DFT results

r2SCAN+rVV10 gives C4H3O2N2I in P2_1, no. 4 a distance to the next valence band of 0.00 eV.
r2SCAN+rVV10 predicts that Bi2 Te3 in C2/m, no. 12 has a mean Bader basin volume (Bi) of 28.5 Å³ and a mean Bader basin volume (Te) of 38.8 Å³.